Computed values

Crystal; Symmetry; Method; Result
orthorhombic MnFePd₂; #47; PET-OMat-S (machine-learned potential); "arithmetic mean of the Voigt and Reuss shear moduli 102.9 GPa; aggregate Young's modulus Y (VRH) 251.5 GPa; maximum zone-centre vibrational frequency of the computational cell 284.5 1/cm"
monoclinic Cd₆Se₅Te; #8; PET-MAD-S 1.6 (machine-learned potential); "arithmetic mean of the Voigt and Reuss shear moduli 14.29 GPa; aggregate Young's modulus Y (VRH) 38.81 GPa"
tetragonal Al₄NPAs₂; #82; GFN1-xTB (tight binding); "arithmetic mean of the Voigt and Reuss shear moduli 35.12 GPa; aggregate Young's modulus Y (VRH) 91.01 GPa; elastic tensor component C11 108.7 GPa; elastic tensor component C12 58.14 GPa; elastic tensor component C13 59.35 GPa; elastic tensor component C33 97.85 GPa"
Sr2Mg3As2O2; I4/mmm; PBEsol; "arithmetic mean of the Voigt and Reuss shear moduli 48.99 GPa; aggregate Young's modulus Y (VRH) 117.6 GPa; elastic tensor component C11 147.1 GPa; elastic tensor component C12 51.93 GPa; elastic tensor component C13 27.97 GPa"